Calculations on KCd₂MnBr₈ (P1̄) with r2SCAN+U+rVV10 shifted to the HSE06 gap yield a RI (long-wavelength limit) of 2.38, an ion-clamped dielectric constant of 5.64, an index of refraction n for 589 nm light of 1.32, a Δn(λ → ∞) of 0.760, a Δn(589 nm) of 0.922 and a direct-transition absorption onset at α = 1 × 10⁴ cm⁻¹ of 0.97 eV. Calculations on FeCo₇ (Pmmm) with r2SCAN yield a C44 of 150 GPa, a C55 of 33.5 GPa and a C66 of 152 GPa.